Simulation summary

PBEsol run on zinc-blende CdS (F-43m) finished: shear modulus (Hill average) = 17.39 GPa, Young's modulus (Hill average) = 47.71 GPa, elastic constant C11 = 74.46 GPa, elastic constant C12 = 55.65 GPa, elastic constant C44 = 26.22 GPa, Poisson's ratio (Hill average) = 0.372; vs experimental value: CdS (P63mc): Poisson's ratio = 0.38; CdS (hexagonal, P63mc): shear modulus = 15 GPa (293 K, polycrystal average from single-crystal data), Young's modulus = 42 GPa (293 K, polycrystal average from single-crystal data)
MACE-MPA-0 (machine-learned potential) run on InGaPAs (R3m), neutral Ga interstitial, under +1.5% of biaxial strain in the (0001) plane (on the ordered crystal's own axes), 28-atom cell, from the pure elements finished: formation energy = 2.14 eV